Q: What does PBEsol give for Sc9AlIn2N12 (C2/m)?
A: The volume is 11.2 Å³/atom.